Calculated properties

r2SCAN run on SnGe5Te6 (space group Pm), Al substituting for Ge (site 3 of 3), 1 in 10 finished: substitution energy = -0.1 eV
r2SCAN run on perovskite ZnGeO₃ (space group Pnma), Si incorporated on the Zn sublattice (Si_Zn), 1/8 substitution (remark: doubtful: the moment doesn't fit the electron count, so bands are partly filled on this k-mesh) finished: cell spin magnetic moment = 0.667 μB, largest single-site spin moment (m_max) = 0.189 μB
mBEEF run on Mo1 S6 Se2 W3 (space group P6̄m2), neutral W vacancy (V_W) (next to 3 S and 3 Se), 36-site supercell (remark: doubtful) finished: cell spin magnetic moment = 0.190 μB, largest single-site spin moment (m_max) = 0.063 μB
LDA run on In2 Se6 Ta3 (101̄1) (space group R32), 15.1 Å thick film (remark: doubtful: it includes the strain energy of another functional's geometry) finished: γ_surf = 1.1 J m-2
r2SCAN run on Cd1 In2 O4 (space group I4₁/amd), C incorporated on the O sublattice (C_O), 1/16 substitution finished: lattice constant a = 6.549 angstrom, unit-cell edge length c = 9.265 angstrom, avg. dopant–NN distance (4 neighbors) = 2.289 angstrom, per-atom volume change ΔV/V0 = 1.246 %
r2SCAN run on B7 W6 Zr1 (space group P1̄), near configuration (remark: doubtful) finished: pair binding energy (negative = bound) = 0.087 eV
AM05 run on Al1 Ga2 Y6 (space group P6̄2m), neutral antisite Al on the Y sublattice (Al_Y) (11-fold site), 27-atom supercell, referenced to the pure elements (remark: doubtful: it includes the strain energy of another functional's geometry) finished: ΔEf = 0.8 eV
HSE12s run on Al5 Ni2 Ti1 (100) (space group I4/mmm), 3.9 Å thick film (remark: doubtful: it includes the strain energy of another functional's geometry) finished: γ_surf = 1.9 J m-2
PET-OMat-S (machine-learned potential) run on Co1 Ni2 Pt2 Si4 (space group P3m1) finished: formation energy from the elements = -0.3 eV per atom
LDA run on C1 Cr1 Mo1 N1 (112̄0) (space group P3m1), 4.2 Å thick film finished: electronic DOS in a window of about ±0.2 eV centered on the Fermi energy = 0.595 states/eV per atom
HSE06 run on Hf2Au3 (space group P4/nmm), (100) surface, 8.8 Å film (remark: doubtful: it includes the strain energy of another functional's geometry) finished: γ_surf = 2.0 J m-2
PBEsol run on Ca3 N3 Nb1 (space group Cmcm), neutral Ca vacancy (V_Ca) (4-fold site), 28-site supercell (remark: doubtful: the moment doesn't fit the electron count, so bands are partly filled on this k-mesh) finished: cell spin magnetic moment = 0.665 μB, largest single-site spin moment (m_max) = 0.068 μB
PBEsol run on Cu7 Rh1 (space group Fm3̄m), neutral C interstitial (Cᵢ), 32-site supercell finished: electronic DOS in a window of about ±0.4 eV centered on the Fermi energy = 0.391 states/eV per atom
HSE06 run on Cu2 Ge1 Sb2 Si1 Zr2 (space group P4̄m2) finished: electronic DOS in a window of about ±0.4 eV centered on the Fermi energy = 0.174 states/eV per atom
PBEsol run on Ba2 Se4 Si1 (space group Ama2), neutral Ba vacancy (V_Ba) (8-fold site), 28-site supercell (remark: doubtful: the moment doesn't fit the electron count, so bands are partly filled on this k-mesh) finished: cell spin magnetic moment = 1.493 μB, largest single-site spin moment (m_max) = 0.222 μB
HSE06 run on Pb5 S4 Te1 (space group Immm), neutral S vacancy (V_S) (site 2 of 2), 30-atom supercell, referenced to the pure elements (remark: doubtful: it includes the strain energy of another functional's geometry) finished: ΔEf = 2.3 eV